DFT results

oxygen vacancy occupied by two hydrogen atoms in low-density amorphous InGaZnO4 (5.24 g/cm³), averaged over sites by HSE (remark: a learned potential made the glass; not checked against measurements; the RPA puts such levels lower in energy) -> E_CBM - E(2+/0) -0.35 eV, trap depth below E_C of the (+2/0) level, after any downhill migration hop in each charge state -0.20 eV